Crystal, Space group, Case, Theory, Remark, Ionization potential [eV], experimental value
tetragonal niobium(III) nitride (110), I41md, 7.2 Å thick layer, PBE, -, 2.79, -
α-PbO, P4/nmm, "sheet, 2 layers", LDA, -, 4.43, -
hexagonal PbSiC2 (11-20), P63mc, 3.4 Å thick layer, PBE, -, 4.74, -
GaAlP2, P3m1, "(11-20) surface, 7.7 Å film", LDA, -, 5.82, -
ST12 germanium (001), -, H-terminated 5.3 Å slab, HSE06, -, 5.65, -
monoclinic MgSn2O3 (010), P21/m, 6.0 Å thick layer, LDA, -, 4.86, -
Ga2PAs, Pmc21, "(110) surface, 10.3 Å film", RPBE, -, 4.94, -
tetragonal ordered Ba0.5Sr0.5Cl2 (101), P4/mmm, 8.2 Å thick layer, r2SCAN, -, 7.39, -
1T-hafnium(IV) selenide, P-3m1, "2D slab, layer number N = 1", LDA, -, 5.68, -
rock-salt lead monotelluride (110), Fm-3m, 9.1 Å thick layer, HSE03, -, 4.93, PbTe (Fm-3m): ionisation energy 5 eV (photoemission threshold)
monoclinic AuTlI4, P21/c, "2D slab, number of layers: 2", HSE06@PBE, -, 6.34, -
In2SeS, P3m1, "sheet, 1 layer", HSE06@PBE, doubtful, 6.78, -
α-PbO2-type germanium(IV) oxide (010), -, 8.1 Å thick layer, PBE0@PBE, -, 9.50, -
tetragonal BeZnSnGeP4 (100), I-4, 8.1 Å thick layer, r2SCAN, -, 5.15, -
tetragonal lithium metaborate (110), I-42d, 4.5 Å thick layer, rSCAN, -, 6.56, -
BaAg2S2, P-3m1, "(11-20) surface, 8.8 Å film", PBE, -, 4.08, -